Task: estimate the r2SCAN meta-GGA result for cubic MgO12Sr4Ti3 [Im-3m].
Answer: site moments (Ti) -0.04 μB

Q: What does r2SCAN meta-GGA give for MgZrNi10 [Pmmm]?
A: The site moments (Zr) is -0.12 μB.

Task: estimate the r2SCAN+rVV10 result for Ba3MnAs3 [Cmce].
Answer: site moments (Mn) 3.81 μB

Task: estimate the r2SCAN meta-GGA result for EuNpO4 [C2/c].
Answer: site moments (Eu) 6.05 μB and site moments (Np) 1.66 μB

Task: estimate the r2SCAN meta-GGA result for orthorhombic CuGeNiS4 [Imma].
Answer: site moments (Cu) -0.04 μB and site moments (Ni) 0.90 μB

Task: estimate the r2SCAN+rVV10 result for monoclinic Np2Rb2Te6U [C2/m].
Answer: site moments (U) 2.31 μB and site moments (Np) 3.77 μB

Q: What does r2SCAN+U give for cubic Ba2FeO6Sr [Fm-3m]?
A: The site moments (Fe) is 2.59 μB and the site moments (O) is 0.17 μB.

Task: estimate the r2SCAN meta-GGA result for Ba2YPdO6 [Fm-3m].
Answer: site moments (Pd) 0.31 μB and site moments (O) 0.10 μB

Task: estimate the r2SCAN meta-GGA result for FePd4Ag [Pmmm].
Answer: site moments (Fe) 3.50 μB

Task: estimate the r2SCAN meta-GGA result for rhombohedral Co2GaY [R-3m].
Answer: site moments (Y) -0.05 μB and site moments (Co) 1.70 μB

Q: What does r2SCAN meta-GGA give for hexagonal BaNi5 [P6/mmm]?
A: The site moments (Ba) is -0.06 μB.

Q: What does r2SCAN meta-GGA give for U3Fe2Ge7 [Cmmm]?
A: The site moments (Fe) is -1.62 μB.

Q: What does r2SCAN+U give for rhombohedral Br6InNa2Pu [R3]?
A: The site moments (Pu) is 4.82 μB.

Task: estimate the r2SCAN+rVV10 result for La2ScSb2 [P4/mbm].
Answer: site moments (La) 0.08 μB and site moments (Sc) 0.26 μB

Task: estimate the r2SCAN+U result for monoclinic Ag2F8NiRh [P2/m].
Answer: site moments (Ag) -0.23 μB, site moments (Ni) 1.69 μB and site moments (Rh) -0.14 μB

Task: estimate the r2SCAN meta-GGA result for tetragonal C5Fe2U3 [I4/mmm].
Answer: site moments (Fe) 2.58 μB